Q: What does strained cells' levels (r2SCAN, without spin-orbit coupling) give for CdAlSbTe in R3m?
A: The hole deformation potential is 2.3 eV.